{"formula": "monoclinic OH2BrCl3", "sg": "Cm, No. 8", "xc": "vdW-DF2", "formation energy [eV/atom]": -0.47}
{"formula": "trigonal Sn8Ba3", "sg": "P-3m1, No. 164", "xc": "DFT-LDA", "formation energy [eV/atom]": -0.44}
{"formula": "rhombohedral OsTh2I2", "sg": "R-3m, No. 166", "xc": "r2SCAN+rVV10", "formation energy [eV/atom]": -1.02}
{"formula": "yttrium ruthenate pyrochlore", "xc": "r²SCAN", "formation energy [eV/atom]": -2.46}
{"formula": "orthorhombic AgCaP", "sg": "Pnma, No. 62", "xc": "r²SCAN", "formation energy [eV/atom]": -0.86}
{"formula": "B2CN2", "sg": "P3m1", "xc": "r2SCAN+rVV10", "formation energy [eV/atom]": -1.12}
{"formula": "Pa4Sb3", "sg": "I-43d", "xc": "r²SCAN", "formation energy [eV/atom]": -0.49}
{"formula": "triclinic TcZnCu2O6", "sg": "P-1, No. 2", "xc": "r2SCAN+rVV10", "formation energy [eV/atom]": -1.16}
{"formula": "tetragonal AlZn2AgTe4", "sg": "I-42m, No. 121", "xc": "HSEsol", "formation energy [eV/atom]": -0.52}
{"formula": "orthorhombic ThSr6O8", "sg": "Cmmm, No. 65", "xc": "r²SCAN", "formation energy [eV/atom]": -3.14}
{"formula": "monoclinic AlGa2Te3", "sg": "C2/m, No. 12", "xc": "r2SCAN+rVV10", "formation energy [eV/atom]": -0.43}
{"formula": "CrTiO3", "sg": "P-1", "xc": "r2SCAN+rVV10", "formation energy [eV/atom]": -2.84}